| compound | case | theory | remark | result |
|---|---|---|---|---|
| conversion of the ring species cyclo[C(CH2CH3)(SiH)CHCHCHCH]* to cyclo[C(CH2CH3)(Si)CHCHCHCH]* with release of H* onto Co/Si-terminated CoSi2(110) | - | optB88-vdW//rev-vdW-DF2 | not checked against measurements | reaction energy E_rxn, non-interacting separate adsorbates 0.14 eV |
| reaction Zr(cyclo[CCHCHCHCH])(CH3)2(Cp)* → Zr(CH3)2(Cp)* + cyclo[CCHCHCHCH]* on Al-terminated D023-ZrAl3(110) | - | RPBE//rev-vdW-DF2 | this method puts whole depositions too far uphill | reaction energy E_rxn, non-interacting separate adsorbates 0.06 eV |
| the reaction TaH3(NH3)Cp2* → TaH3Cp2* + NH3* on N-terminated ε-TaN(10-11) | - | rev-vdW-DF2 | this method puts whole depositions too far uphill; an adsorbate's ring lies on the surface, and has nearly left its metal | reaction energy E_rxn, non-interacting separate adsorbates -1.56 eV |
| F transfer from adsorbed SiClF3 to the Mo/Si-terminated tetragonal MoSi2(110) surface to give SiClF2* and F* | - | RPBE//rev-vdW-DF2 | not checked against measurements | reaction energy E_rxn, non-interacting separate adsorbates -0.41 eV |
| hydroxylated (101) surface of α-cristobalite SiO2, 4.9 OH nm⁻², all single silanols | reaction O-AlMeCl* + OH → O-AlCl(OH)* + Me (ligand's substitution by a radical; following O-H* + AlMe2Cl → O-AlMeCl* + CH4; the grafted Al is bonded to one O and one OH of the surface), in-plane supercell area 1.63 nm² | rev-vdW-DF2//r2SCAN+rVV10 | not checked against measurements | E_rxn (separated products vs. separated reactants) -1.95 eV; ΔE_rxn from the separated reactants to the separated products, at the most favourable site found -2.13 eV; ΔE_rxn from the separated reactants to the adsorbed products, prior to desorption -2.07 eV; desorption energy E_des (gaseous product) 0.12 eV |
| Zn2SiO4 in the amorphous state | reaction Si-O + H2 → Si-H + H-O of one molecule with one Si-O bond, one site chosen for a low-lying TS, bond length 1.62 Å, attacked Si neighbors: 4 O, leaving O neighbors: 1 Si + 2 Zn, angles to the bond: 120°, 141° | rev-vdW-DF2 on r2SCAN+rVV10 geometries | the same calculation in r2SCAN+rVV10 missed its lab check on reaction energies; a learned potential made the glass; other bonds change too; the search is unsure in glasses with a metal; reducing the cations instead may be far more favourable; the attacked bond doesn't fully break | overall reaction energy from the free gas molecule and guest-free glass to the product (negative if downhill) 0.93 eV |
| InGaZnO4 in the amorphous state | reaction Ga-O + NH3 → Ga-NH2 + H-O of one molecule with one Ga-O bond, lowest value found among bonds of this type | rev-vdW-DF2 on r2SCAN+rVV10 geometries | the same calculation in r2SCAN+rVV10 missed its lab check on reaction energies; a learned potential made the glass; the search is unsure in glasses with a metal; the attacked bond doesn't fully break; includes a lasting rearrangement of the glass | overall reaction energy from the free gas molecule and guest-free glass to the product (negative if downhill) 0.18 eV |
| the reaction CH3OH* → CH3O* + H* on Ir(111) precovered with 1.9 acac per nm² | 1.61 nm² cell, acac: acetylacetonate | r2SCAN+rVV10//rev-vdW-DF2 | not checked against measurements | reaction energy E_rxn, non-interacting separate adsorbates 0.13 eV |
| reaction CH* → C* + H* on Al/Cu-terminated η2-CuAl(001) (axes b < c < a) | - | rev-vdW-DF2 | not checked against measurements | reaction energy E_rxn, non-interacting separate adsorbates 0.83 eV |
| BH2OC(CF3)(CHC(CF3)(O))* → hfac* + BH2* on Rh(100) | hfac: hexafluoroacetylacetonate | rev-vdW-DF2 | not checked against measurements; a lower, chelated state may have been missed | reaction energy E_rxn, non-interacting separate adsorbates -0.56 eV |
| F-terminated Si0.5Ge0.5(100)-(2×1) surface with one F per dimer atom | etch step (*Ge)(*Si)(*SiF)GeF + F(g) → (*Ge)(*Si)GeF2 + *SiF• (F• breaking the Ge-Si dimer bond, from the Ge side), at a site where one Ge atom starts bonded to F at 1.74, Si at 2.40, Si at 2.47, Ge at 2.44 Å, 1.22 nm² cell | HSE06-D3(BJ)//r2SCAN+rVV10 | not checked against measurements; one random arrangement of the alloy | ΔE from the separated reactants to the product -3.05 eV |
| CH3CH2OH* dissociation into CH3CHOH* + H* on the Ru(0001) surface at an acac coverage of 2.5 nm⁻² | 1.59 nm² cell, acac: acetylacetonate | rev-vdW-DF2 | not checked against measurements | reaction energy E_rxn, non-interacting separate adsorbates 0.07 eV |